Relaxed structures from a DFT study of cyclo[C(CH2CH3)CH2CH2CH2CH2] adsorbed on Al-terminated NiAl(100)

They can include metastable forms and reference structures, such as a clean host or a free molecule. Learned potentials proposed many of the starting structures, and made any amorphous part.

A slab (Al48C7H13Ni36), relaxed in rev-vdW-DF2 with the first 48 atoms held:
104
Lattice="10.3862 0 0 -3.9947 9.5872 0 0 0 27.5" pbc="T T F"
Al 1.997 0.4 6
Al 5.992 1.198 6
Al -0.399 1.997 6
Al 3.595 2.796 6
Al 7.59 3.595 6
Al 1.198 4.394 6
Al 5.193 5.193 6
Al -1.198 5.992 6
Al 2.796 6.791 6
Al 6.791 7.59 6
Al 0.399 8.389 6
Al 4.394 9.188 6
Ni 0 0 7.44
Ni 3.995 0.799 7.44
Ni 7.989 1.598 7.44
Ni 1.598 2.397 7.44
Ni 5.593 3.196 7.44
Ni -0.799 3.995 7.44
Ni 3.196 4.794 7.44
Ni 7.19 5.593 7.44
Ni 0.799 6.392 7.44
Ni 4.794 7.19 7.44
Ni -1.598 7.989 7.44
Ni 2.397 8.788 7.44
Al 1.997 0.4 8.881
Al 5.992 1.198 8.881
Al -0.399 1.997 8.881
Al 3.595 2.796 8.881
Al 7.59 3.595 8.881
Al 1.198 4.394 8.881
Al 5.193 5.193 8.881
Al -1.198 5.992 8.881
Al 2.796 6.791 8.881
Al 6.791 7.59 8.881
Al 0.399 8.389 8.881
Al 4.394 9.188 8.881
Ni 0 0 10.321
Ni 3.995 0.799 10.321
Ni 7.989 1.598 10.321
Ni 1.598 2.397 10.321
Ni 5.593 3.196 10.321
Ni -0.799 3.995 10.321
Ni 3.196 4.794 10.321
Ni 7.19 5.593 10.321
Ni 0.799 6.392 10.321
Ni 4.794 7.19 10.321
Ni -1.598 7.989 10.321
Ni 2.397 8.788 10.321
Al 2.009 0.42 11.771
Al 5.984 1.204 11.78
Al -0.372 2.005 11.777
Al 3.595 2.796 11.808
Al 7.567 3.583 11.775
Al 1.211 4.388 11.786
Al 5.184 5.173 11.768
Al -1.2 5.993 11.75
Al 2.798 6.764 11.773
Al 6.786 7.59 11.756
Al 0.395 8.422 11.773
Al 4.395 9.185 11.762
Ni 8.034 1.583 13.23
Ni -0.826 4.01 13.226
Ni 7.208 5.603 13.199
Ni 0.762 6.426 13.197
Ni 4.788 7.189 13.23
Ni -1.615 7.983 13.222
Ni 2.424 8.753 13.235
Ni 6.388 9.571 13.224
Ni 3.992 0.864 13.37
Ni 1.65 2.43 13.363
Ni 5.53 3.173 13.371
Ni 3.218 4.739 13.361
Al 1.968 0.365 14.557
Al 6.063 1.153 14.572
Al -0.391 2.007 14.607
Al 7.589 3.593 14.598
Al 1.142 4.457 14.604
Al 5.248 5.235 14.557
Al -1.216 6.006 14.631
Al 2.771 6.776 14.603
Al 6.788 7.58 14.628
Al 0.394 8.393 14.592
Al 4.421 9.169 14.638
Al 3.585 2.798 14.907
H 5.483 1.486 16.732
H 2.016 0.584 16.774
H 5.124 4.57 16.782
C 3.753 2.883 16.99
H 3.43 5.025 17.035
H 1.529 2.93 17.179
H 0.115 9.257 17.334
C 4.204 4.309 17.367
C 4.721 1.787 17.498
C 2.405 0.992 17.744
C 2.421 2.515 17.685
C 3.871 0.572 17.929
H 5.337 2.147 18.339
H 1.726 0.582 18.507
H 2.401 2.91 18.719
C 4.535 4.605 18.835
H 4.794 5.668 18.949
H 4.072 0.31 18.979
H 5.391 4.018 19.199
H 3.68 4.402 19.496

A slab (Al48C7H13Ni36), relaxed in rev-vdW-DF2 with the first 48 atoms held:
104
Lattice="10.3862 0 0 -3.9947 9.5872 0 0 0 27.5" pbc="T T F"
Al 1.997 0.4 6
Al 5.992 1.198 6
Al -0.399 1.997 6
Al 3.595 2.796 6
Al 7.59 3.595 6
Al 1.198 4.394 6
Al 5.193 5.193 6
Al -1.198 5.992 6
Al 2.796 6.791 6
Al 6.791 7.59 6
Al 0.399 8.389 6
Al 4.394 9.188 6
Ni 0 0 7.44
Ni 3.995 0.799 7.44
Ni 7.989 1.598 7.44
Ni 1.598 2.397 7.44
Ni 5.593 3.196 7.44
Ni -0.799 3.995 7.44
Ni 3.196 4.794 7.44
Ni 7.19 5.593 7.44
Ni 0.799 6.392 7.44
Ni 4.794 7.19 7.44
Ni -1.598 7.989 7.44
Ni 2.397 8.788 7.44
Al 1.997 0.4 8.881
Al 5.992 1.198 8.881
Al -0.399 1.997 8.881
Al 3.595 2.796 8.881
Al 7.59 3.595 8.881
Al 1.198 4.394 8.881
Al 5.193 5.193 8.881
Al -1.198 5.992 8.881
Al 2.796 6.791 8.881
Al 6.791 7.59 8.881
Al 0.399 8.389 8.881
Al 4.394 9.188 8.881
Ni 0 0 10.321
Ni 3.995 0.799 10.321
Ni 7.989 1.598 10.321
Ni 1.598 2.397 10.321
Ni 5.593 3.196 10.321
Ni -0.799 3.995 10.321
Ni 3.196 4.794 10.321
Ni 7.19 5.593 10.321
Ni 0.799 6.392 10.321
Ni 4.794 7.19 10.321
Ni -1.598 7.989 10.321
Ni 2.397 8.788 10.321
Al 1.982 0.38 11.779
Al 5.998 1.2 11.762
Al -0.397 1.968 11.771
Al 3.603 2.801 11.751
Al 7.59 3.615 11.779
Al 1.201 4.402 11.752
Al 5.204 5.207 11.77
Al -1.21 6 11.784
Al 2.818 6.8 11.778
Al 6.79 7.589 11.806
Al 0.368 8.38 11.773
Al 4.399 9.179 11.778
Ni 3.991 0.816 13.205
Ni 1.623 2.411 13.184
Ni 5.591 3.181 13.225
Ni -0.766 3.967 13.203
Ni 3.183 4.784 13.224
Ni 0.827 6.388 13.243
Ni 2.333 8.802 13.222
Ni 7.984 1.617 13.264
Ni -1.656 7.977 13.35
Ni 7.174 5.649 13.362
Ni 4.862 7.187 13.368
Ni 6.384 9.529 13.354
Al 2.018 0.454 14.605
Al 5.967 1.211 14.631
Al -0.365 1.999 14.593
Al 3.587 2.789 14.628
Al 7.611 3.603 14.606
Al 1.213 4.378 14.624
Al 5.154 5.13 14.564
Al -1.147 5.942 14.588
Al 2.8 6.802 14.603
Al 0.372 8.398 14.613
Al 4.316 9.203 14.563
Al 6.8 7.594 14.898
H 5.814 5.479 16.593
H 4.908 8.93 16.796
C 6.587 7.539 16.96
H -1.558 7.667 17.041
H 0.06 0.113 17.164
H -1.978 5.305 17.447
C 5.816 6.266 17.4
C 5.841 8.812 17.41
H 4.753 6.456 17.614
C -2.419 7.426 17.689
C -2.34 5.993 18.236
H -2.371 8.144 18.527
C 6.592 5.652 18.574
H 6.409 4.572 18.689
C 5.404 8.894 18.876
H 8.894 0.265 19.068
H -1.654 5.896 19.09
H 4.701 8.09 19.141
H 6.296 6.144 19.515
H 6.264 8.83 19.559

A slab (Al48C7H13Ni36), relaxed in rev-vdW-DF2 with the first 48 atoms held:
104
Lattice="10.3862 0 0 -3.9947 9.5872 0 0 0 27.5" pbc="T T F"
Al 1.997 0.4 6
Al 5.992 1.198 6
Al -0.399 1.997 6
Al 3.595 2.796 6
Al 7.59 3.595 6
Al 1.198 4.394 6
Al 5.193 5.193 6
Al -1.198 5.992 6
Al 2.796 6.791 6
Al 6.791 7.59 6
Al 0.399 8.389 6
Al 4.394 9.188 6
Ni 0 0 7.44
Ni 3.995 0.799 7.44
Ni 7.989 1.598 7.44
Ni 1.598 2.397 7.44
Ni 5.593 3.196 7.44
Ni -0.799 3.995 7.44
Ni 3.196 4.794 7.44
Ni 7.19 5.593 7.44
Ni 0.799 6.392 7.44
Ni 4.794 7.19 7.44
Ni -1.598 7.989 7.44
Ni 2.397 8.788 7.44
Al 1.997 0.4 8.881
Al 5.992 1.198 8.881
Al -0.399 1.997 8.881
Al 3.595 2.796 8.881
Al 7.59 3.595 8.881
Al 1.198 4.394 8.881
Al 5.193 5.193 8.881
Al -1.198 5.992 8.881
Al 2.796 6.791 8.881
Al 6.791 7.59 8.881
Al 0.399 8.389 8.881
Al 4.394 9.188 8.881
Ni 0 0 10.321
Ni 3.995 0.799 10.321
Ni 7.989 1.598 10.321
Ni 1.598 2.397 10.321
Ni 5.593 3.196 10.321
Ni -0.799 3.995 10.321
Ni 3.196 4.794 10.321
Ni 7.19 5.593 10.321
Ni 0.799 6.392 10.321
Ni 4.794 7.19 10.321
Ni -1.598 7.989 10.321
Ni 2.397 8.788 10.321
Al 1.975 0.388 11.775
Al 6.005 1.193 11.786
Al -0.409 1.978 11.767
Al 3.593 2.798 11.75
Al 7.591 3.569 11.773
Al 1.193 4.394 11.757
Al 5.189 5.226 11.773
Al -1.198 5.989 11.762
Al 2.808 6.812 11.771
Al 6.783 7.595 11.78
Al 0.427 8.397 11.777
Al 4.394 9.188 11.808
Ni 3.969 0.815 13.225
Ni 1.616 2.406 13.201
Ni 5.555 3.23 13.198
Ni -0.805 3.994 13.231
Ni 3.178 4.787 13.221
Ni 7.216 5.558 13.237
Ni 0.796 6.376 13.224
Ni -1.552 7.975 13.228
Ni 8.012 1.543 13.361
Ni 4.792 7.256 13.369
Ni 2.45 8.821 13.364
Ni 6.331 9.565 13.369
Al 1.998 0.396 14.598
Al 5.936 1.261 14.605
Al -0.345 2.04 14.555
Al 3.577 2.81 14.631
Al 7.564 3.58 14.604
Al 1.196 4.386 14.628
Al 5.187 5.198 14.593
Al -1.172 5.974 14.638
Al 2.769 6.757 14.559
Al 6.863 7.547 14.572
Al 0.409 8.399 14.606
Al 4.387 9.189 14.906
H 6.278 7.858 16.738
H -0.435 1.363 16.759
H 2.786 7.015 16.785
H 8.265 1.838 17.034
C 4.567 9.281 16.988
H 2.345 9.369 17.185
H 4.868 6.066 17.329
C 9.035 1.114 17.357
C 5.518 8.172 17.5
C 3.231 8.939 17.689
C 3.188 7.416 17.751
C 4.648 6.969 17.93
H 6.135 8.523 18.344
H 2.506 7.021 18.519
H 3.222 9.337 18.722
C 9.392 1.41 18.819
H -0.731 2.472 18.928
H 4.849 6.7 18.977
H -0.133 0.822 19.167
H 8.548 1.208 19.494

A slab (Al48C7H13Ni36), relaxed in rev-vdW-DF2 with the first 48 atoms held:
104
Lattice="10.3862 0 0 -3.9947 9.5872 0 0 0 27.5" pbc="T T F"
Al 1.997 0.4 6
Al 5.992 1.198 6
Al -0.399 1.997 6
Al 3.595 2.796 6
Al 7.59 3.595 6
Al 1.198 4.394 6
Al 5.193 5.193 6
Al -1.198 5.992 6
Al 2.796 6.791 6
Al 6.791 7.59 6
Al 0.399 8.389 6
Al 4.394 9.188 6
Ni 0 0 7.44
Ni 3.995 0.799 7.44
Ni 7.989 1.598 7.44
Ni 1.598 2.397 7.44
Ni 5.593 3.196 7.44
Ni -0.799 3.995 7.44
Ni 3.196 4.794 7.44
Ni 7.19 5.593 7.44
Ni 0.799 6.392 7.44
Ni 4.794 7.19 7.44
Ni -1.598 7.989 7.44
Ni 2.397 8.788 7.44
Al 1.997 0.4 8.881
Al 5.992 1.198 8.881
Al -0.399 1.997 8.881
Al 3.595 2.796 8.881
Al 7.59 3.595 8.881
Al 1.198 4.394 8.881
Al 5.193 5.193 8.881
Al -1.198 5.992 8.881
Al 2.796 6.791 8.881
Al 6.791 7.59 8.881
Al 0.399 8.389 8.881
Al 4.394 9.188 8.881
Ni 0 0 10.321
Ni 3.995 0.799 10.321
Ni 7.989 1.598 10.321
Ni 1.598 2.397 10.321
Ni 5.593 3.196 10.321
Ni -0.799 3.995 10.321
Ni 3.196 4.794 10.321
Ni 7.19 5.593 10.321
Ni 0.799 6.392 10.321
Ni 4.794 7.19 10.321
Ni -1.598 7.989 10.321
Ni 2.397 8.788 10.321
Al 6.795 7.586 11.744
Al 4.384 9.194 11.749
Al 1.996 0.425 11.772
Al 5.987 1.201 11.769
Al -0.388 2.017 11.776
Al 3.591 2.801 11.777
Al 7.614 3.604 11.779
Al 1.2 4.394 11.807
Al 5.171 5.182 11.777
Al -1.184 5.982 11.788
Al 2.785 6.772 11.773
Al 0.403 8.363 11.777
Ni 4.005 0.758 13.249
Ni 7.985 1.588 13.219
Ni 7.164 5.612 13.226
Ni 4.81 7.218 13.184
Ni -1.63 8.008 13.21
Ni 2.403 8.791 13.235
Ni 6.372 9.57 13.182
Ni 5.641 3.199 13.264
Ni 1.593 2.455 13.361
Ni -0.74 4.007 13.353
Ni 3.138 4.768 13.366
Ni 0.821 6.334 13.361
Al 1.969 0.392 14.595
Al 6.014 1.18 14.631
Al -0.425 1.935 14.585
Al 3.661 2.751 14.557
Al 7.614 3.608 14.617
Al 5.187 5.22 14.599
Al -1.25 6.033 14.61
Al 2.857 6.833 14.573
Al 6.772 7.607 14.622
Al 0.383 8.37 14.606
Al 4.404 9.188 14.631
Al 1.194 4.39 14.902
H 3.001 2.866 16.571
H 2.277 6.374 16.867
H -0.633 3.426 17.006
C 1.404 4.373 16.965
H 0.553 6.358 17.223
C 2.667 3.578 17.383
H 0.804 1.532 17.461
C 1.497 5.833 17.46
H 3.542 4.219 17.573
C 0.228 3.623 17.672
C 0.816 2.321 18.237
H -0.177 4.239 18.495
C 2.268 2.683 18.564
H 2.924 1.805 18.676
C 1.837 6.056 18.937
H 0.254 1.934 19.1
H 2.824 5.647 19.197
H 1.856 7.133 19.162
H 2.318 3.259 19.502
H 1.093 5.592 19.602

A slab (Al48C7H13Ni36), relaxed in rev-vdW-DF2 with the first 48 atoms held:
104
Lattice="10.3862 0 0 -3.9947 9.5872 0 0 0 27.5" pbc="T T F"
Al 1.997 0.4 6
Al 5.992 1.198 6
Al -0.399 1.997 6
Al 3.595 2.796 6
Al 7.59 3.595 6
Al 1.198 4.394 6
Al 5.193 5.193 6
Al -1.198 5.992 6
Al 2.796 6.791 6
Al 6.791 7.59 6
Al 0.399 8.389 6
Al 4.394 9.188 6
Ni 0 0 7.44
Ni 3.995 0.799 7.44
Ni 7.989 1.598 7.44
Ni 1.598 2.397 7.44
Ni 5.593 3.196 7.44
Ni -0.799 3.995 7.44
Ni 3.196 4.794 7.44
Ni 7.19 5.593 7.44
Ni 0.799 6.392 7.44
Ni 4.794 7.19 7.44
Ni -1.598 7.989 7.44
Ni 2.397 8.788 7.44
Al 1.997 0.4 8.881
Al 5.992 1.198 8.881
Al -0.399 1.997 8.881
Al 3.595 2.796 8.881
Al 7.59 3.595 8.881
Al 1.198 4.394 8.881
Al 5.193 5.193 8.881
Al -1.198 5.992 8.881
Al 2.796 6.791 8.881
Al 6.791 7.59 8.881
Al 0.399 8.389 8.881
Al 4.394 9.188 8.881
Ni 0 0 10.321
Ni 3.995 0.799 10.321
Ni 7.989 1.598 10.321
Ni 1.598 2.397 10.321
Ni 5.593 3.196 10.321
Ni -0.799 3.995 10.321
Ni 3.196 4.794 10.321
Ni 7.19 5.593 10.321
Ni 0.799 6.392 10.321
Ni 4.794 7.19 10.321
Ni -1.598 7.989 10.321
Ni 2.397 8.788 10.321
Al 1.206 4.396 11.746
Al -1.203 6.004 11.749
Al 2.019 0.407 11.779
Al 5.993 1.196 11.807
Al -0.426 1.988 11.77
Al 3.609 2.787 11.787
Al 7.575 3.575 11.778
Al 5.196 5.161 11.777
Al 2.797 6.811 11.776
Al 6.789 7.596 11.767
Al 0.411 8.404 11.772
Al 4.388 9.189 11.777
Ni 1.561 2.42 13.202
Ni -0.794 4.026 13.172
Ni 3.174 4.806 13.244
Ni 7.206 5.597 13.217
Ni 0.79 6.369 13.203
Ni 4.819 7.139 13.234
Ni -1.607 7.988 13.232
Ni 0.036 0.013 13.265
Ni 4.054 0.799 13.356
Ni 7.94 1.571 13.351
Ni 5.602 3.132 13.362
Ni 2.385 8.845 13.374
Al 2.007 0.428 14.616
Al -0.411 2.037 14.595
Al 3.531 2.815 14.604
Al 7.64 3.632 14.597
Al 1.172 4.401 14.622
Al 5.204 5.171 14.611
Al -1.197 5.983 14.629
Al 2.791 6.788 14.595
Al 6.812 7.575 14.632
Al 0.368 8.32 14.566
Al 4.456 9.131 14.555
Al 5.998 1.192 14.894
H 8.03 0.003 16.619
H 0.491 9.023 16.693
C 6.075 1.016 16.959
H 6.328 3.176 17.111
H 4.665 2.636 17.273
C 7.479 0.563 17.429
H 2.283 7.638 17.379
C 1.136 9.482 17.488
C 5.703 2.386 17.573
H 8.147 1.406 17.671
C 2.014 8.4 18.137
H 4.395 0.301 18.202
C 3.282 9.144 18.567
H 4.147 8.477 18.706
H 1.509 7.872 18.958
C 5.818 2.526 19.095
H 6.858 2.413 19.435
H 5.477 3.524 19.41
H 7.108 0.088 19.517
H 5.205 1.784 19.629
